We ran MACE-MPA-0 (machine-learned potential) on tetragonal SnSi₂ (space group I4/mmm, tetragonal) and found that its volume is 19.8 Å³/atom.

We ran HSEsol on the neutral point defect Te_Zn in rhombohedral ordered Cd₀.₇₅Zn₀.₂₅Se₀.₂₅Te₀.₇₅ (space group R3m, rhombohedral) (periodic cell with 32 atoms) and found that its computed widest gap near the Fermi level is 0.505 eV and its computed gap between filled and empty levels is 0.505 eV.

When cubic SnPb₃S₄ (space group Pm3̄m, cubic) is calculated with SevenNet-0 (machine-learned potential) (remark: doubtful: the cell and its end members may not have kept one structure), the energy of mixing from PbS and SnS in the Fm-3m structure is 2.670 meV/atom.

When the (112̄0) face of trigonal K₂Sn₂CTe (space group P3m1, trigonal) (5.7 Å thin film) is calculated with PET-OMat-S (machine-learned potential), the surface energy is -0.03 J/m2.

We ran SCAN on the point defect Cu_Mn in tetragonal CsMn₂P₂ (space group I4/mmm, tetragonal) (doped with 25% copper) and found that its density of states within about 0.4 eV of the Fermi level is 0.368 states/eV per atom, its spin polarisation near the Fermi level is 38.03 %, its net spin moment of the cell is 6.024 μB and its largest spin moment on one atom is 3.234 μB.

When the (110) face of zincblende Si₀.₅Ge₀.₅ (H-terminated 9.9 Å slab) is calculated with PBE0@PBE, the electron affinity is 2.82 eV.

When a sheet of BiSbSeTe2 (space group C2/m) (2 layers) is calculated with PBE+D3(BJ), the computed band gap is 0.44 eV.

We ran PET-OMAD-S (machine-learned potential) on the (112̄0) face of rhombohedral ordered Ga₀.₇₅Al₀.₂₅As (space group R3m, rhombohedral) (6.0 Å thin film) and found that its surface energy is 0.70 J/m2.

We ran HSE06@PBE on the (010) face of orthorhombic ordered Mg₀.₅Cd₀.₅Se (space group Pmn2₁, orthorhombic) (8.5 Å thin film) and found that its electron affinity is 3.74 eV.

We ran r2SCAN meta-GGA on Hf3Nb2CN4 (space group R-3m) and found that its density of states within about 0.4 eV of the Fermi level is 0.330 states/eV per atom.

When rutile hafnium oxide (space group P4₂/mnm, tetragonal) is calculated with LAK, the hole mass (harmonic mean over directions) is 1.952 m_e.

When AgCl (Fm-3m) is measured, the electron affinity is 3 eV. We ran DFT (PBEsol) on the (110) face of rocksalt silver chloride (15.4 Å thin film) and found that its electron affinity is 4.71 eV.

When the neutral point defect Vac_C (next to 3 Nb and 3 Ta) in rhombohedral ordered Ta₀.₇₅Nb₀.₂₅C (space group R3̄m, rhombohedral) (periodic cell with 32 atoms) is calculated with DFT (PBE), the mean outward shift of the defect site's first shell of neighbours is 0.060 Å and the largest shift of a host atom is 0.065 Å.

When the (001) surface of bcc Fe (space group Im-3m) (8.5 Å film) is calculated with r2SCAN meta-GGA, the density of states within about 0.2 eV of the Fermi level is 0.580 states/eV per atom, the spin polarisation near the Fermi level is -56.94 % and the largest spin moment on one atom is 3.155 μB.

When monoclinic ordered Mg₀.₅Cd₀.₅Te₀.₅S₀.₅ (space group Cm, monoclinic) is calculated with PET-MAD-S 1.6+D3(BJ) (machine-learned potential), the formation energy is -1.02 eV/atom.

We ran BLYP on the (101) face of tetragonal cupric oxide (space group P4₂/mmc, tetragonal) (10.1 Å thin film) (remark: doubtful: it includes the strain energy of another functional's geometry) and found that its surface energy is 0.34 J/m2.